Task: estimate the PET-OMAD-S+D3(BJ) (machine-learned potential) result for an ultrathin sheet of monoclinic BiAs₃S₆ in No. 11 (1 layer).
Answer: cleavage energy Ecl 0.92 J/m2